First-principles data

formula  symmetry  theory  volume [Å³/atom]
TaRhCuNi3  R3m  HSE  12.1